Compound	System	Method	Remark	Result
amorphous SiO2 with 4.1 OH per nm², carrying the product of O-H* + Ru(EtCp)(dmpd) → O-Ru(EtCp)* + Hdmpd	H2 adsorbed, lateral cell area: 1.45 nm²	transition-state theory on optB88-vdW//r²SCAN+rVV10	not checked against measurements; one patch of a glass that a learned potential made; the precursor's own reaction is doubtful; the slab has a lower form	kB T² d ln k_des/dT for molecular desorption at 250 °C 0.25 eV; base-10 logarithm of the rate constant for desorption of the intact molecule in s⁻¹ at 150 °C 12.3; base-10 logarithm of the rate constant for desorption of the intact molecule in s⁻¹ at 250 °C 12.9
bare tungsten(110)	dichlorobis(cyclopentadienyl)hafnium adsorbed, lateral cell area: 1.13 nm²	transition-state theory on optB88-vdW//r²SCAN+rVV10	not checked against measurements; the adsorbed molecule has a nearly broken bond	kB T² d ln k_des/dT for molecular desorption at 250 °C 1.74 eV; base-10 logarithm of the rate constant for desorption of the intact molecule in s⁻¹ at 150 °C -2.0; base-10 logarithm of the rate constant for desorption of the intact molecule in s⁻¹ at 250 °C 2.0; base-10 logarithm of the rate constant for desorption of the intact molecule in s⁻¹ at 350 °C 4.7; base-10 logarithm of the rate constant for desorption of the intact molecule in s⁻¹ at 450 °C 6.6
bare molybdenum(110)	bis(tert-butylimido)bis(dimethylamido)molybdenum adsorbed on a full inhibitor layer of trimethoxy(propyl)silane (bound by Si(nPr)(OMe)3 → SiC5H13O2* + CH2O* + ½ H2; 2.0 per nm²), less one molecule per cell,, lateral cell area: 1.54 nm²	transition-state theory on optB88-vdW//r²SCAN+rVV10	not checked against measurements; it binds more strongly between the inhibitors; rates may be too high at low temperature; with estimated vibrations	kB T² d ln k_des/dT for molecular desorption at 250 °C 1.33 eV; base-10 logarithm of the rate constant for desorption of the intact molecule in s⁻¹ at 150 °C 3.8; base-10 logarithm of the rate constant for desorption of the intact molecule in s⁻¹ at 250 °C 6.9; base-10 logarithm of the rate constant for desorption of the intact molecule in s⁻¹ at 350 °C 8.9
clean (100) surface of TiN	(1-ethyl-1,4-cyclohexadiene)(ethylbenzene)ruthenium adsorbed on a full inhibitor layer of trimethoxy(propyl)silane (bound by Si(nPr)(OMe)3 → SiC5H13O2* + CH3O*; 1.7 per nm²), less one molecule per cell,, lateral cell area: 1.78 nm²	transition-state theory on optB88-vdW//r²SCAN+rVV10	not checked against measurements; with estimated vibrations	kB T² d ln k_des/dT for molecular desorption at 250 °C 1.23 eV; base-10 logarithm of the rate constant for desorption of the intact molecule in s⁻¹ at 150 °C 4.4; base-10 logarithm of the rate constant for desorption of the intact molecule in s⁻¹ at 250 °C 7.2; base-10 logarithm of the rate constant for desorption of the intact molecule in s⁻¹ at 350 °C 9.1